Ca2BN2Cl [R-3m]
functional: PET-OMAD-S (machine-learned potential)
bulk modulus: 59 GPa

intermetallic Ti2InAl [I-4m2, No. 119]
functional: MACE-MPA-0 (machine-learned potential)
bulk modulus: 105 GPa

SnSi3GeO9 [C2, No. 5]
functional: HSE06
bulk modulus: 113 GPa

Be2K2PAs [P-6m2, No. 187]
functional: PET-OMat-S (machine-learned potential)
bulk modulus: 41 GPa

CdZn2MgSTe3 [Pm, No. 6]
functional: PBEsol
bulk modulus: 48 GPa

HfVPd2Si4 [P4/mmm]
functional: PBEsol
bulk modulus: 169 GPa

intermetallic TiCuZnSn [Pmmm, No. 47]
functional: PET-OMAD-S (machine-learned potential)
bulk modulus: 110 GPa

calcium magnesium silicide CaMgSi [F-43m, No. 216]
functional: PBEsol
bulk modulus: 46 GPa